Sn10Y11 (space group #139), neutral Sn vacancy (V_Sn), 8h position, fractional coordinates 0.37, 0.37, 0, under tin-rich conditions | r2SCAN meta-GGA | formation energy: 0.87 eV
GaAl3Sb4 (space group P-43m), neutral Sb vacancy, Sb-rich | r2SCAN+rVV10 | formation energy: 3.89 eV
AlYGeO5 (space group #55), neutral Y vacancy (V_Y), yttrium-rich environment | r2SCAN meta-GGA | formation energy: 14.73 eV
CaGe2O5 (space group P-1), neutral Ca vacancy, Ca-rich | r2SCAN meta-GGA | formation energy: 10.52 eV
SnAu (space group #62), neutral Sn vacancy (V_Sn), tin-rich environment | r2SCAN meta-GGA | formation energy: 0.85 eV
Co (space group #213), neutral Co vacancy (V_Co), Co-rich growth conditions, 8c site at fractional coordinates (0.06, 0.06, 0.06) | r2SCAN meta-GGA | formation energy: 1.24 eV; vs lab value: Co (P63/mmc): vacancy formation energy = 1.34 eV (positron angular correlation)
MnMo4V5 (space group #123), neutral Mn vacancy (Vac_Mn), manganese-rich environment | r2SCAN meta-GGA | formation energy: 3.06 eV
CsCu2Br3 (space group Cmcm), neutral Cs vacancy, Cs-rich | r2SCAN+rVV10 | formation energy: 3.79 eV
CuFeSb (space group #129), neutral Sb vacancy (V_Sb), antimony-rich environment | r2SCAN meta-GGA (remark: ends as Cu on Sb's site beside a vacancy of Cu) | formation energy: 1.39 eV
IrGd6O12 (space group #148), neutral O vacancy (V_O), 18f site at (0.03, 0.22, 0.4), O-rich conditions | r2SCAN meta-GGA | formation energy: 2.59 eV
Ga7InSb8 (space group #216), neutral Ga vacancy (V_Ga), 24g (0.0, 0.25, 0.25), gallium-rich growth | r2SCAN+rVV10 | formation energy: 1.97 eV
Mo2SeS3 (space group #156), neutral Se vacancy (V_Se), selenium-rich environment | r2SCAN+rVV10 | formation energy: 2.55 eV
Sc4MgPd5 (space group P4/mmm), neutral Pd vacancy, site 2h at 0.5 0.5 0.1, Pd-rich | r2SCAN meta-GGA | formation energy: 1.91 eV
VTiO3 (space group #148), neutral vanadium vacancy (Vac_V), vanadium-rich environment | r2SCAN+U | formation energy: 2.17 eV
AuSr2N (space group #63), neutral N vacancy (V_N), nitrogen-rich environment | r2SCAN meta-GGA | formation energy: 0.69 eV
V2BiYO8 (space group #119), neutral Y vacancy (Vac_Y), yttrium-rich environment | r2SCAN meta-GGA | formation energy: 14.97 eV